Simulation summary

According to DFT-r2SCAN, TlNa3F6 (space group P21/c) has a net magnetic moment μ of 0.00 Bohr magnetons per atom.
According to DFT-PBEsol, C15 HfNi2 (space group Fd-3m) has a net magnetic moment μ of 0.00 Bohr magnetons per atom.
According to DFT-r2SCAN, Rb2NaAu7 (space group Cmmm) has a net magnetic moment μ of 0.00 Bohr magnetons per atom.
According to r²SCAN0, NaSrAs3O9·3H2O (space group P-1) has a net magnetic moment μ of 0.00 Bohr magnetons per atom.
At the DFT-r2SCAN level, orthorhombic WSnO4 shows a net magnetic moment μ of 0.00 Bohr magnetons per atom.
At the DFT-r2SCAN level, CaMg9Al3 (space group C2/m) shows a net magnetic moment μ of 0.00 Bohr magnetons per atom.
At the DFT-r2SCAN level, Sc2OTe2 (space group C2/m) shows a net magnetic moment μ of 0.00 Bohr magnetons per atom.
At the r²SCAN+U+rVV10 level, TiGeO3 (space group R-3) shows a net magnetic moment μ of 0.00 Bohr magnetons per atom.